When the (100) facet of Al2CaTe4 in P4/nbm (8.0 Å slab) is calculated with r2SCAN+D4, the valence band maximum below the vacuum level is 5.99 eV.
We ran PBEsol on the (100) facet of SnCd2GeAs4 in I-4 (6.0 Å slab) and found that its surface energy σ is 0.51 J m⁻².
We ran r2SCAN on the neutral gold self-interstitial in ZnAg7Au3 in P3 (relative to the pure elements, supercell of 33 atoms) and found that its defect formation energy is -0.65 eV.
When the (100) facet of CaBa8 in I4/mmm (19.1 Å slab) is calculated with HSE12s (remark: doubtful: it includes the strain energy of another functional's geometry), the surface energy σ is 0.38 J m⁻².
When the (101) surface of Zr4NiGa in P4/mcc (4.1 Å film) is calculated with r2SCAN, the surface energy σ is 1.77 J m⁻².
When neutral antisite nickel on the iron sublattice in NiFeSr2O6 in Fm-3m (40-atom host supercell) is calculated with HSEsol (remark: doubtful), the net spin magnetization integrated over the cell is 12 Bohr magnetons.
We ran HSE12s on the (100) facet of In2Hf5 in C2/m (6.3 Å slab) and found that its DOS within ~0.2 eV of E_F is 0.756 states/eV per atom.
When BeLi2Si in Imm2 is calculated with OFR2, the calculated bandgap energy is 0.43 eV.
We ran r2SCAN on the (010) facet of ZnBeS2 in Pmn2_1 (7.2 Å slab) and found that its valence band maximum below the vacuum level is 6.24 eV.
When the (10-10) surface of YTaN2 in R-3m (5.6 Å film) is calculated with PBEsol, the surface energy σ is 2.39 J m⁻².
When Mn substituting for Cu in CuAsSe2 in Pnma (12.5% Mn) is calculated with B3PW91 (remark: doubtful: the moment doesn't fit the electron count, so bands are partly filled on this k-mesh), the calculated E_LUMO − E_HOMO is 0.000 eV, the net spin magnetization integrated over the cell is 5 Bohr magnetons and the largest local magnetic moment (spin contribution) is 4.373 Bohr magnetons.
When the (110) facet of In2IrBa in Cmcm (4.1 Å slab) is calculated with HSEsol+SOC, the DOS within ~0.2 eV of E_F is 0.401 states/eV per atom.